PBE0-D3(BJ) on r2SCAN+rVV10 geometries predicts that one H2 molecule in SnO2 (amorphous) (remark: not checked against measurements; a learned potential made the glass; for the intact gas, which may also react with the glass) has a ΔE_sol (free gas → lowest-energy site, negative if exothermic, median over 5 cells) of 0.09 eV. transition-state theory with Eckart tunneling on PW6B95-D3(BJ)//ωB97X-D3(BJ) predicts that the ligand redistribution GaH2F(g) + SiH4(g) → GaH3(g) + SiH3F(g) (remark: not checked against measurements) has a log10 rate constant (cm3 molecule-1 s-1, 100 °C, high-P limit) of -15.8, a log10 rate constant (cm3 molecule-1 s-1, 200 °C, high-P limit) of -15.2, a log10 rate constant (cm3 molecule-1 s-1, 300 °C, high-P limit) of -14.7 and a log10 rate constant (cm3 molecule-1 s-1, 400 °C, high-P limit) of -14.3.